DFT results

gamma-zinc orthophosphate was studied in DFT (r2SCAN), where its density equals 4.02 g/cm³, its energy above competing phases equals -15 meV/atom and its cohesive energy equals 4.74 eV/atom. Experiment gives Zn3(PO4)2 (monoclinic) a density of 4 g/cm³ (288 K).
Within DFT (r2SCAN), Ni3Cu5 (R-3m, no. 166) is found to have a density of 9.26 g/cm³, an energy above competing phases of 14 meV/atom, a cohesive energy of 4.16 eV/atom and a states at Fermi level of 0.54 per eV per atom.
Sc2N (I41/amd) was studied in DFT (r2SCAN), where its density equals 3.60 g/cm³, its energy above competing phases equals 68 meV/atom, its cohesive energy equals 5.68 eV/atom and its states at Fermi level equals 0.48 per eV per atom.
wurtzite lithium chloride was studied in DFT (r2SCAN), where its density equals 1.72 g/cm³, its energy above competing phases equals -2016 meV/atom and its cohesive energy equals 3.51 eV/atom. Measurements on LiCl (Fm-3m) find a density of 2.07 g/cm³ (theoretical density). Measurements on LiCl (NaCl type, Fm-3m) find a cohesive energy of 3.58 eV per atom.
TaNb2Ga (Cmmm, no. 65) was studied in DFT (r2SCAN), where its density equals 10.44 g/cm³, its energy above competing phases equals 117 meV/atom, its cohesive energy equals 6.08 eV/atom and its states at Fermi level equals 0.76 per eV per atom.
MgZn2-type ScRu2 was studied in DFT (r2SCAN), where its density equals 8.48 g/cm³, its energy above competing phases equals -33 meV/atom, its cohesive energy equals 5.94 eV/atom and its states at Fermi level equals 1.01 per eV per atom.
Within DFT (r2SCAN), Hf3InN (Cmcm, no. 63) is found to have a density of 12.47 g/cm³, an energy above competing phases of -32 meV/atom, a cohesive energy of 6.22 eV/atom and a states at Fermi level of 0.41 per eV per atom.
Sc5Bi4Te (I4/m) was studied in rev-vdW-DF2, where its density equals 7.46 g/cm³, its energy above competing phases equals 4 meV/atom and its states at Fermi level equals 0.32 per eV per atom.